alpha-gallium sesquioxide (space group R-3c), +3% biaxial strain in the (10-10) plane / DFT-r2SCAN / lowest zone-center optical phonon frequency (negative if imaginary): 141.2 cm⁻¹ / average lattice thermal conductivity at 300 K: 8.933 W m-1 K-1 / lattice thermal conductivity κ_⊥ (normal to c) at 300 K: 8.377 W m-1 K-1 / lattice thermal conductivity parallel to c (300 K): 10.05 W m-1 K-1 / isotopically pure lattice thermal conductivity κ_pure at 300 K, averaged over x, y and z: 8.975 W m-1 K-1; vs experiment: unstrained Ga2O3 (β, C2/m): thermal conductivity = 21 W/(m K), thermal conductivity = 0.2 W/(cm K)
ClCs4I4Tl (space group I4), +1.6% uniaxial strain along [100], other dimensions held / DFT-HSE06 / lowest zone-center optical phonon frequency (negative if imaginary): 25.88 cm⁻¹
Si2Ta3Ti (space group Fmm2), +0.5% biaxial strain in the (001) plane / DFT-HSE06 / lowest zone-center optical phonon frequency (negative if imaginary): 113.3 cm⁻¹
Mg5PbSe6 (space group C2/m) / SevenNet-l3i5 (machine-learned potential) / lowest zone-center optical phonon frequency (negative if imaginary): 55.49 cm⁻¹
AsMgMn2N (space group Cmcm) / SevenNet-l3i5 (machine-learned potential) / lowest zone-center optical phonon frequency (negative if imaginary): 92.74 cm⁻¹
Li2CaCl2Br2 (space group Cmmm) / DFT-HSE06 / lowest zone-center optical phonon frequency (negative if imaginary): -126.9 cm⁻¹
Ba2IrO4 (space group I4/mmm), -1.5% uniaxial strain along [110] / DFT-r2SCAN / lowest zone-center optical phonon frequency (negative if imaginary): 93.12 cm⁻¹
AgCuIn2Te4 (space group I-4), at 4 GPa / DFT-r2SCAN / lowest zone-center optical phonon frequency (negative if imaginary): 30.27 cm⁻¹
BrIRb2 (space group R-3m) / DFT-HSE06 / lowest zone-center optical phonon frequency (negative if imaginary): 53.20 cm⁻¹
MgSnO3 (space group Pnma) / MACE-MPA-0 (machine-learned potential) / lowest zone-center optical phonon frequency (negative if imaginary): -138.1 cm⁻¹
MgSn3O4 (space group Cmcm) / MACE-MPA-0 (machine-learned potential) / lowest zone-center optical phonon frequency (negative if imaginary): -158.6 cm⁻¹
cubic cesium calcium tribromide, -0.5% uniaxial strain along [001] / DFT-PBEsol / lowest zone-center optical phonon frequency (negative if imaginary): 29.33 cm⁻¹